Computed values

Task: estimate the optB88-vdW result for BiNi2F9 (space group P321).
Answer: density of states within about 0.4 eV of the Fermi energy 0.259 states/eV per atom, spin polarization P close to the Fermi level 45.89 % and maximum local spin moment 0.842 μ_B

Q: What does r2SCAN give for AsHf$_{2}$Mg$_{2}$Sb (space group Cmcm, #63) (+0.5% isotropic strain within the (001) plane)?
A: The cell volume per atom is 21.7 Å³ per atom.

Q: What does WC give for VW3Se8 (space group Imm2)?
A: The density of states within about 0.4 eV of the Fermi energy is 0.308 states/eV per atom.

Task: estimate the PET-MAD-S 1.6 (machine-learned potential) result for Ga3Al2P4Bi (space group R3m).
Answer: B$_{0}$ 68 GPa